* orthorhombic NO₄Y (Pmmn, no. 59), element: O: r2SCAN, initial state alone mean initial-state estimate of the O 1s binding energy 527.79 eV, range of the initial-state estimates of O 1s over the sites 2.81 eV